DFT results

| Compound | Symmetry | System | Theory | one-dimensional root mean square displacement of barium atoms at 298 K (PBEsol) [Å] |
|---|---|---|---|---|
| Ba4BiNTe | I4mm | element: Ba | PBEsol, harmonic | 0.135 |
| barium tin oxide Ba3SnO | P63/m | element: Ba | PBEsol, harmonic | 0.138 |